Compound & Symmetry & Functional & Energy of formation [eV/atom] \\
\hline
BaSrMg$_{5}$Cu$_{5}$ & Pmmm & PET-OMat-S (machine-learned potential) & -0.07 \\
Ti$_{4}$AlSn & P$\bar{6}$m2 & LAK & -0.29 \\